First-principles data

With PBEsol, we obtain for Si: the Si(001) surface with 1 C, 1 Si, 1 Sn and 2 H added, structure 7b2b21 an energy from the start of -0.48 eV.